Calculated properties

We ran GGA-PBEsol on pentatitanium trisilicide (P6_3/mcm, no. 193) (structure type Mn5Si3, tensile axis ∥ [0001], other σij = 0) (remark: past the first instability in r2SCAN) and found that its true tensile stress (at 25% tensile strain) is 25.8 GPa and its true tensile stress (at 27.5% tensile strain) is 24.7 GPa. We ran r²SCAN on an O atom (bonded to 2 In and 1 Ga; 3.44 Å from the defect) at an O vacancy holding one H (charge -1; as H on metal; the missing O was bonded to 2 Ga; nearest metals Ga at 1.4 Å, Ga at 1.7 Å, Ga at 2.6 Å, In at 2.9 Å and In at 3.5 Å) in amorphous In-Ga-O with In:Ga = 1:2 (remark: not checked against measurements; a learned potential made the glass; metals trap two of the electrons, and in HSE06 such forms are almost never as stable as charge +1; without the cell's charged background, about 0.2 eV higher per unit of positive charge; with the core hole its sign may differ) and found that its initial-state O 1s binding-energy shift (relative to its element's mean in the defect-free film) is -0.56 eV and its initial-state O 1s binding-energy shift (relative to the same atom without the defect) is 0.07 eV. We ran LAK with a full core hole on r2SCAN geometries on an O atom (neighbours Ga at 1.88 Å (which has 4 O), Ga at 1.93 Å (4 O), In at 2.13 Å (6 O); 1.45 Å from the defect) at an O vacancy (charge +2; the missing O was bonded to 1 In and 2 Ga; nearest metals Ga at 1.7 Å, In at 2.3 Å, Ga at 2.9 Å, Ga at 3.0 Å and In at 3.5 Å) in amorphous oxide with a metal composition of In:Ga:Zn = 3:2:1 (broadened by 1 eV, energy scale aligned to the experimental peak of ZnO) (remark: such values missed their lab check; a learned potential made the glass) and found that its onset of the O K-edge absorption (where the cross-section reaches 0.25 Mb) is 532.20 eV, its centroid of the O K-edge absorption (over 528 to 548 eV) is 538.19 eV, its peak energy of the O K-edge absorption (1st of 3 peaks) is 534.4 eV, its peak energy of the O K-edge absorption (2nd of 3 peaks) is 537.9 eV and its peak energy of the O K-edge absorption (3rd of 3 peaks) is 545.4 eV. We ran r2SCAN-D4/SMD//B3LYP-D4 with no outer waters on the aqueous conversion of [Sn(C2O4)(OH)3(H2O)]⁻ (distorted octahedral, singlet, ligand bound by 2 carboxyl O) to [Sn(C2O4)(OH)3]⁻ (trigonal bipyramidal, singlet, ligand bound by 2 carboxyl O) (balanced by liquid water; ligand, in any protonation state: oxalate) (remark: not checked against measurements) and found that its standard Gibbs energy change at 25 °C is 15.8 kJ/mol. We ran r²SCAN on a near-interface V_O at the 4H-SiC(11-20)/SiO2 interface (0.0 Å into the amorphous SiO2 from interface 1, total charge +1, reaction: Si-H-Si → Si-Si + H on a nearby anion) (remark: one path at one site in one model; not checked against measurements) and found that its forward barrier is 1.73 eV, its reverse barrier is 1.69 eV and its reaction energy (final less initial state) is 0.04 eV. When the P_Si–P_Si center in disilicon dinitride oxide (Cmc2_1, no. 36) (charge -2, atom: P with 1 O at 1.70 Å and 1 N at 1.83 Å, part of the defect) is calculated with PBEsol ΔSCF on r2SCAN geometries (remark: such values missed their lab check, which had only other elements), the core-level P 2p binding-energy shift (relative to P on Si's site at charge +1) is -6.99 eV. When gaseous P(NH2)2 (name: diamidophosphorus) is calculated with G0W0@ωB97X-D3(BJ)//ωB97X-D3(BJ) (remark: not checked against measurements), the binding energy of occupied level 1 (counted from the highest, with levels of like energy grouped) is 6.9 eV, the binding energy of occupied level 2 (counted from the highest, with levels of like energy grouped) is 9.4 eV, the binding energy of occupied level 3 (counted from the highest, with levels of like energy grouped) is 10.0 eV, the binding energy of occupied level 4 (counted from the highest, with levels of like energy grouped) is 11.4 eV, the binding energy of occupied level 5 (counted from the highest, with levels of like energy grouped) is 11.6 eV and the binding energy of occupied level 6 (counted from the highest, with levels of like energy grouped) is 12.2 eV. We ran RPBE//r2SCAN+rVV10 on the reaction O-WCl4* + H2O → O-WCl3(OH)* + HCl (co-reactant's ligand exchange; following O-H* + WCl5 → O-WCl4* + HCl; the grafted W is bonded to one O and one OH of the surface) on amorphous InGaZnO4 with 6.9 OH/nm² (A = 1.16 nm² per surface cell) (remark: r2SCAN+rVV10 missed its lab check on barriers; a higher saddle may lie on the way; a lower path may exist; one patch of a glass that a learned potential made; the barrier may be largely the molecule's release from another site; the reference surface relaxed to a lower form; the starting fragment isn't quite the equation's) and found that its activation barrier (from the adsorbed state) is 1.27 eV, its transition-state energy (relative to the separated reactants) is 0.98 eV and its reverse barrier (from an intermediate) is -0.26 eV. When the Ta_Hf–H_i center in monoclinic hafnium oxide (P2_1/c, no. 14) (most stable geometry for each charge state) is calculated with DD-r2SCAN (remark: the pair may not be bound; not checked against measurements), the relaxation volume (charge +2, Fermi level at the valence band top) is -4.5 Å³, the relaxation volume (charge +2, Fermi level at the conduction band bottom) is -2.0 Å³, the slope of the formation energy with tensile biaxial strain in the (001) plane (charge +2, Fermi level at the valence band top) is 54 meV/% and the slope of the formation energy with tensile strain under uniaxial stress along [100] (charge +2, Fermi level at the valence band top) is 92 meV/%. We ran r2SCAN+rVV10 on Sb_4 adsorbed on the (2×2) O(hcp)/Ru(0001) surface at 0.25 ML O coverage (non-reacted adsorption configuration) (remark: this method missed its lab check; the slab's magnetism may be an artefact) and found that its energy of the heaped or upright form less the flat-lying form is 1.85 eV. When the isolated Sn adatom on Cu(111) at an A step (square microfacet) is calculated with GGA-PBEsol (remark: the same calculation in r2SCAN+rVV10 missed its lab check on metal adatoms), the adsorption energy at the step's foot, from the free atom (negative if bound) is -4.632 eV. When layered hexagonal (held flat) AlN with B on 8.33% of the cation sites and Gd on 8.33% of the cation sites (stress-free, one quasi-random Al40B4Gd4N48 cell) is calculated with r2SCAN+rVV10, the volume per cation site is 20.50 Å³ and the c/a ratio is 1.303.